Simulation summary

- 3C-silicon carbide in F$\bar{4}$3m, substitutional H on the C site, q = +3, defect density 1×10²⁰ cm⁻³, without phonon-carrier scattering: HSE06 (partly with r2SCAN force constants) + T-matrix and Boltzmann transport (remark: the same calculation in r2SCAN missed its lab check on dopants that give free carriers; from a small supercell, whose images affect the defect strongly; rough, as an atom is too loosely held to be harmonic) lattice thermal conductivity at 300 K (with only the defect's mass change) 511 W/(m K)